Computed values

We ran PET-MAD, harmonic, on a structure that the potential relaxed and DFT didn't on GaTiSbO6 (space group P21212) and found that its MLIP-predicted lowest ω_opt(Γ) (< 0 if imaginary) is 35 1/cm, its MLIP highest zone-center phonon frequency without the non-analytical correction is 800 1/cm, its phonon ω_min over cell-doubling q (ML potential, < 0 if imaginary) is 35 1/cm, its largest imaginary phonon frequency from a machine-learning potential (given as negative, 0 if none) is 0 1/cm, its phonon ω_max (MLIP) is 801 1/cm and its ⟨ω_ph⟩ (ML potential) is 392 1/cm. We ran PET-MAD, harmonic, on a structure that the potential relaxed and DFT didn't on SrNb2O5 (space group No. 10) and found that its MLIP-predicted lowest ω_opt(Γ) (< 0 if imaginary) is 67 1/cm, its MLIP highest zone-center phonon frequency without the non-analytical correction is 702 1/cm, its phonon ω_min over cell-doubling q (ML potential, < 0 if imaginary) is 39 1/cm, its largest imaginary phonon frequency from a machine-learning potential (given as negative, 0 if none) is 0 1/cm, its phonon ω_max (MLIP) is 795 1/cm and its ⟨ω_ph⟩ (ML potential) is 311 1/cm. We ran PET-MAD, harmonic, on a structure that the potential relaxed and DFT didn't on TaSi (space group P213) and found that its MLIP-predicted lowest ω_opt(Γ) (< 0 if imaginary) is 110 1/cm, its MLIP highest zone-center phonon frequency without the non-analytical correction is 420 1/cm, its phonon ω_min over cell-doubling q (ML potential, < 0 if imaginary) is 74 1/cm, its largest imaginary phonon frequency from a machine-learning potential (given as negative, 0 if none) is 0 1/cm, its phonon ω_max (MLIP) is 420 1/cm and its ⟨ω_ph⟩ (ML potential) is 221 1/cm. When Ba3FeWN5 (space group No. 12) is calculated with PET-OMat, harmonic, on a structure that the potential relaxed and DFT didn't, the MLIP-predicted lowest ω_opt(Γ) (< 0 if imaginary) is 39 1/cm, the MLIP highest zone-center phonon frequency without the non-analytical correction is 873 1/cm, the phonon ω_min over cell-doubling q (ML potential, < 0 if imaginary) is 20 1/cm, the largest imaginary phonon frequency from a machine-learning potential (given as negative, 0 if none) is 0 1/cm, the phonon ω_max (MLIP) is 876 1/cm and the ⟨ω_ph⟩ (ML potential) is 277 1/cm. We ran PET-MAD, harmonic, on a structure that the potential relaxed and DFT didn't on Ir3Pt2P2 (space group No. 63) and found that its MLIP-predicted lowest ω_opt(Γ) (< 0 if imaginary) is 34 1/cm, its MLIP highest zone-center phonon frequency without the non-analytical correction is 454 1/cm, its phonon ω_min over cell-doubling q (ML potential, < 0 if imaginary) is 19 1/cm, its largest imaginary phonon frequency from a machine-learning potential (given as negative, 0 if none) is 0 1/cm, its phonon ω_max (MLIP) is 454 1/cm and its ⟨ω_ph⟩ (ML potential) is 187 1/cm. When KTmAgO2 (space group No. 11) is calculated with PET-OMat, harmonic, on a structure that the potential relaxed and DFT didn't, the MLIP-predicted lowest ω_opt(Γ) (< 0 if imaginary) is 15 1/cm, the MLIP highest zone-center phonon frequency without the non-analytical correction is 504 1/cm, the phonon ω_min over cell-doubling q (ML potential, < 0 if imaginary) is -32 1/cm, the largest imaginary phonon frequency from a machine-learning potential (given as negative, 0 if none) is -32 1/cm and the phonon ω_max (MLIP) is 521 1/cm. When GeTa2O7 (space group No. 62) is calculated with PET-MAD, harmonic, on a structure that the potential relaxed and DFT didn't, the MLIP-predicted lowest ω_opt(Γ) (< 0 if imaginary) is 29 1/cm, the MLIP highest zone-center phonon frequency without the non-analytical correction is 939 1/cm, the phonon ω_min over cell-doubling q (ML potential, < 0 if imaginary) is 19 1/cm, the largest imaginary phonon frequency from a machine-learning potential (given as negative, 0 if none) is 0 1/cm, the phonon ω_max (MLIP) is 960 1/cm and the ⟨ω_ph⟩ (ML potential) is 388 1/cm. We ran a learned potential, harmonic, on a structure that the potential relaxed and DFT didn't on WNiCu2 (space group No. 147) and found that its MLIP-predicted lowest ω_opt(Γ) (< 0 if imaginary) is 12 1/cm, its MLIP highest zone-center phonon frequency without the non-analytical correction is 337 1/cm, its phonon ω_min over cell-doubling q (ML potential, < 0 if imaginary) is 5 1/cm, its largest imaginary phonon frequency from a machine-learning potential (given as negative, 0 if none) is 0 1/cm, its phonon ω_max (MLIP) is 337 1/cm and its ⟨ω_ph⟩ (ML potential) is 174 1/cm. When ZnMn2SiS5 (space group No. 35) is calculated with PET-OMat, harmonic, on a structure that the potential relaxed and DFT didn't, the MLIP-predicted lowest ω_opt(Γ) (< 0 if imaginary) is 19 1/cm, the MLIP highest zone-center phonon frequency without the non-analytical correction is 502 1/cm, the phonon ω_min over cell-doubling q (ML potential, < 0 if imaginary) is 10 1/cm, the largest imaginary phonon frequency from a machine-learning potential (given as negative, 0 if none) is 0 1/cm, the phonon ω_max (MLIP) is 516 1/cm and the ⟨ω_ph⟩ (ML potential) is 229 1/cm. Experiment gives SiP2O7 (Pa-3) a highest zone-centre phonon of 1234 cm⁻¹ (cubic, polycrystal, Ag mode, Raman spectroscopy). When SiP2O7 (space group Pa-3) is calculated with a learned potential, harmonic, on a structure that the potential relaxed and DFT didn't, the MLIP-predicted lowest ω_opt(Γ) (< 0 if imaginary) is 96 1/cm, the MLIP highest zone-center phonon frequency without the non-analytical correction is 1391 1/cm, the phonon ω_min over cell-doubling q (ML potential, < 0 if imaginary) is -87 1/cm, the largest imaginary phonon frequency from a machine-learning potential (given as negative, 0 if none) is -87 1/cm and the phonon ω_max (MLIP) is 1394 1/cm. We ran PET-MAD, harmonic, on a structure that the potential relaxed and DFT didn't on Cu4TaO4 (space group No. 3) and found that its MLIP-predicted lowest ω_opt(Γ) (< 0 if imaginary) is -46 1/cm, its MLIP highest zone-center phonon frequency without the non-analytical correction is 952 1/cm, its phonon ω_min over cell-doubling q (ML potential, < 0 if imaginary) is -46 1/cm, its largest imaginary phonon frequency from a machine-learning potential (given as negative, 0 if none) is -46 1/cm and its phonon ω_max (MLIP) is 969 1/cm. We ran PET-MAD, harmonic, on a structure that the potential relaxed and DFT didn't on Ca2TaTe4 (space group No. 2) and found that its MLIP-predicted lowest ω_opt(Γ) (< 0 if imaginary) is -38 1/cm, its MLIP highest zone-center phonon frequency without the non-analytical correction is 226 1/cm, its phonon ω_min over cell-doubling q (ML potential, < 0 if imaginary) is -38 1/cm, its largest imaginary phonon frequency from a machine-learning potential (given as negative, 0 if none) is -38 1/cm and its phonon ω_max (MLIP) is 229 1/cm.